Calculated properties

orthorhombic HfZr₃ [Pmm2, orthorhombic] by DFT-r2SCAN -> mean interband ε″ (800–2500 nm) 41
Rb2Cr2UO10 [P-1] by r²SCAN shifted to the HSE06 gap -> direct optical absorption onset E_onset at 1 μm⁻¹ 4.06 eV, calculated onset energy in excess of the band gap E_g 0.01 eV, direct optical absorption onset E_onset at 10 μm⁻¹ 4.28 eV, direct optical absorption coefficient α at λ = 589 nm 0.00 per μm, maximum theoretical PV efficiency for a 0.5-micrometer-thick absorber (direct absorption only) 0.0 %
orthorhombic VMo [Imma, orthorhombic] by DFT-r2SCAN -> unscreened intraband plasma energy 6.56 eV, smallest principal Drude plasma energy ħω_p 5.85 eV, first (lowest) plasmon energy 11.11 eV, −Re(ε)/Im(ε) at a wavelength of 633 nm 0.04, absorptance averaged over the solar spectrum in the opaque limit 33 %, fraction of daylight transmitted by a 10-nm-thick film 14 %
Sc5Ni2Au [I4/mcm] by DFT-r2SCAN -> ρλ along the worst axis 30.0 ×10⁻¹⁶ Ω m², spin polarisation of the current -3 %